Computed values

- MoNi in contact with amorphous SiO2: r²SCAN (remark: a learned potential made the glass) effective work function 4.23 eV, work function of the parted electrode 4.38 eV, unrelaxed work of separation 1.05 J/m²
- OsSi3 on amorphous HfO2: r²SCAN (remark: a learned potential made the glass; this method failed a lab check: effective work function on HfO₂) effective work function 3.88 eV
- Sr3Ti in contact with amorphous ZrO2: r²SCAN (remark: a learned potential made the glass; this method failed a lab check: effective work function on HfO₂) effective work function 3.55 eV
- BeTi in contact with amorphous Al2O3: r²SCAN (remark: a learned potential made the glass; this method failed a lab check: effective work function on HfO₂) effective work function 3.72 eV
- PbSn in contact with amorphous ZrO2: r²SCAN (remark: a learned potential made the glass; this method failed a lab check: effective work function on HfO₂) effective work function 4.29 eV
- Ag3Ni in contact with amorphous HfO2: r²SCAN (remark: a learned potential made the glass; this method failed a lab check: effective work function on HfO₂) effective work function 4.14 eV
- CaNi in contact with amorphous Al2O3: r²SCAN (remark: a learned potential made the glass; this method failed a lab check: effective work function on HfO₂) effective work function 3.31 eV
- Hf3Nb in contact with amorphous HfO2: r²SCAN (remark: a learned potential made the glass; this method failed a lab check: effective work function on HfO₂) effective work function 3.57 eV
- W3Pd in contact with amorphous ZrO2: r²SCAN (remark: a learned potential made the glass; this method failed a lab check: effective work function on HfO₂) effective work function 4.11 eV
- Cd on amorphous HfO2: r²SCAN (remark: a learned potential made the glass; this method failed a lab check: effective work function on HfO₂) effective work function 3.87 eV
- Ir3Pt in contact with amorphous SiO2: r²SCAN (remark: a learned potential made the glass) effective work function 5.13 eV, work function of the parted electrode 5.26 eV, unrelaxed work of separation 0.632 J/m²
- W3Cd in contact with amorphous Al2O3: r²SCAN (remark: a learned potential made the glass; this method failed a lab check: effective work function on HfO₂) effective work function 4.13 eV
- Zr3Ag in contact with amorphous HfO2: r²SCAN (remark: a learned potential made the glass; this method failed a lab check: effective work function on HfO₂) effective work function 3.53 eV
- Zr3Hf in contact with amorphous ZrO2: r²SCAN (remark: a learned potential made the glass; this method failed a lab check: effective work function on HfO₂) effective work function 3.71 eV
- Bi3Ir in contact with amorphous HfSiO4: r²SCAN (remark: a learned potential made the glass; this method failed a lab check: effective work function on HfO₂) effective work function 4.33 eV
- Pt3Ni in contact with amorphous Al2O3: r²SCAN (remark: a learned potential made the glass; this method failed a lab check: effective work function on HfO₂) effective work function 5.11 eV